{"compound": "Fe3Ga2SiGe3", "space_group": "Cmcm", "method": "HSE06 hybrid DFT", "remark": "doubtful: it includes the strain energy of another functional's geometry", "E_f [eV/atom]": 0.32}
{"compound": "Y4Os2Ni2SiGe7", "space_group": "Cm", "method": "HSE06 hybrid DFT", "remark": "doubtful: this method may have relaxed the cell to another structure than the given one", "DOS near EF (about ±0.4 eV) [states/eV per atom]": 0.361}
{"compound": "ZnGa4Al5(110) slab", "space_group": "P2/m", "system": "t_film = 4.1 Å", "method": "DFT (PBEsol)", "γ_surf [J m-2]": 0.82}
{"compound": "Y2Pd6B", "space_group": "P4/mmm", "system": "point defect V_Pd^{0} (14-fold site), supercell of 36 atoms", "method": "r2SCAN meta-GGA", "DOS near EF (about ±0.4 eV) [states/eV per atom]": 0.273}
{"compound": "HfZr2Cu(110) slab", "space_group": "P4/mmm", "system": "t_film = 11.1 Å", "method": "r²SCAN+D3(BJ)-ATM+SOC", "DOS near EF (about ±0.2 eV) [states/eV per atom]": 1.187}
{"compound": "Mg2ZnGa9", "space_group": "P4/mmm", "system": "point defect Cd_Ga (site 3 of 4), 1 out of 18", "method": "r²SCAN+D3(BJ)-ATM", "DOS near EF (about ±0.4 eV) [states/eV per atom]": 0.325}
{"compound": "ScSnTe", "space_group": "P4/nmm", "system": "point defect In_Sc, 1 out of 8", "method": "r2SCAN meta-GGA", "substitutional energy [eV]": 3.16}
{"compound": "Pt9ZnSn2", "space_group": "P4/mmm", "system": "point defect Sn_Pt^{0} (site 4 of 4), 24-atom cell, μi = μi(pure element)", "method": "DFT (PBEsol)", "E_form [eV]": -0.24}
{"compound": "NaBa2Sr2Ta3O12", "space_group": "Fmmm", "method": "DFT (PBEsol)", "V/N [Å³ per atom]": 13.6}
{"compound": "epsilon-In2S3", "system": "point defect Na_In, 1 out of 12", "method": "r2SCAN meta-GGA", "lattice parameter a [Å]": 6.597, "c [Å]": 17.99, "⟨dNN⟩ (dopant site, 6-fold coordination) [Å]": 2.805, "relative variation of the volume per atom [%]": 1.253}
{"compound": "Ba6HfO8", "space_group": "Fm-3m", "system": "point defect V_Ba^{0}, 30-atom cell, μi = μi(pure element)", "method": "rMS-RPBEl", "remark": "doubtful: it includes the strain energy of another functional's geometry", "E_form [eV]": 6.24}
{"compound": "Hf6C5O", "space_group": "C2/m", "method": "r2SCAN meta-GGA", "V/N [Å³ per atom]": 12.4}
{"compound": "Sr2Au4ZnSi3", "space_group": "C222", "method": "DFT (PBEsol)", "DOS near EF (about ±0.4 eV) [states/eV per atom]": 0.390}
{"compound": "AgZn4In", "space_group": "F-43m", "system": "point defect Cd_Zn, 1 out of 16", "method": "DFT (PBEsol)", "remark": "doubtful", "substitutional energy [eV]": 0.11}
{"compound": "Pt6AuIn", "space_group": "P4/mmm", "system": "point defect Ag_Pt (next to 4 Au and 8 Pt), 1 out of 24", "method": "HSE06 hybrid DFT", "DOS near EF (about ±0.4 eV) [states/eV per atom]": 0.608}
{"compound": "ordered Si1.5Ge0.5C(100) slab", "space_group": "Pmn21", "system": "t_film = 9.3 Å", "method": "r2SCAN meta-GGA", "γ_surf [J m-2]": 1.59}
{"compound": "RuNbO4", "space_group": "P-421m", "system": "point defect N_O (next to 1 Nb and 2 Ru), 1 out of 16", "method": "DFT (PBEsol)", "substitutional energy [eV]": 2.40}
{"compound": "CuInSn2(110) slab", "space_group": "P4/mmm", "system": "t_film = 11.3 Å", "method": "vdW-DF3-opt1", "remark": "doubtful: it includes the strain energy of another functional's geometry", "γ_surf [J m-2]": 0.52}
{"compound": "Mg3Sn5O8", "space_group": "P4mm", "method": "r²SCAN+rVV10", "hole effective mass (harmonic mean over directions) [mₑ]": 1.487}
{"compound": "MgIn7", "space_group": "Fm-3m", "method": "r2SCAN meta-GGA", "lattice parameter a [Å]": 9.319}
{"compound": "Nb5W2(100) slab", "space_group": "I4/mmm", "system": "t_film = 4.8 Å", "method": "r²SCAN+SOC", "DOS near EF (about ±0.2 eV) [states/eV per atom]": 0.797}
{"compound": "Y2Ni3TiGe4", "space_group": "C222", "system": "point defect Ga_Ge (site 1 of 3), 1 out of 12", "method": "r²SCAN+rVV10+SOC", "DOS near EF (about ±0.4 eV) [states/eV per atom]": 0.467}
{"compound": "Lu2Te3", "space_group": "Fddd", "system": "(010) surface, 11.9 Å film", "method": "PET-OMAD-S (machine-learned potential)", "γ_surf [J m-2]": 0.27}
{"compound": "HgFeC4N4S4", "space_group": "I-4", "method": "HSE06 hybrid DFT", "largest atomic spin magnetic moment [Bohr magnetons]": 3.560}
{"compound": "ThAu2In", "system": "(110)-oriented slab, ≈12-Å-thick layer", "method": "BEEF-vdW", "DOS near EF (about ±0.2 eV) [states/eV per atom]": 0.593}
{"compound": "RbGeBr2I", "space_group": "P21/m", "system": "point defect V_Rb^{0}, supercell of 30 atoms", "method": "r2SCAN meta-GGA", "net spin magnetic moment per cell [Bohr magnetons]": 1, "largest atomic spin magnetic moment [Bohr magnetons]": 0.152}
{"compound": "Ti4PbSiN2", "space_group": "P2/m", "method": "HSE06 hybrid DFT", "calculated energy band gap [eV]": 0.00}
{"compound": "Ta3CSe3", "system": "point defect V_Ta^{0} in a sheet, 28-atom cell, μi = μi(pure element)", "method": "HSE06 hybrid DFT", "remark": "doubtful: it includes the strain energy of another functional's geometry", "E_form [eV]": 4.09}
{"compound": "Sn5Te6", "space_group": "C2/m", "method": "DFT (PBEsol)", "E_f [eV/atom]": -0.24}
{"compound": "Ti7RhAl4C4", "space_group": "Aem2", "system": "dopants far apart", "method": "MS-PBEl", "remark": "doubtful: it includes the strain energy of another functional's geometry", "pair interaction energy E_int (negative values indicate attraction) [eV]": 0.206}
{"compound": "SrAl", "space_group": "R-3m", "system": "(11-20) surface, 8.9 Å film", "method": "r²SCAN+rVV10", "γ_surf [J m-2]": 0.81}
{"compound": "BeCN2(100) slab", "space_group": "I-4m2", "system": "t_film = 8.9 Å", "method": "DFT (PBEsol)", "electron affinity χ [eV]": 2.27}